DFT results

At the r²SCAN level, hexagonal Mo<sub>2</sub>Ru<sub>2</sub>N [P6<sub>3</sub>/mmc] shows a net spin moment of 0.00 Bohr magnetons per atom.

At the r²SCAN level, Ba8Zr3Ta4O24 [Cmmm] shows a modulus of elasticity in shear of 83 GPa and a Young's modulus of 208 GPa.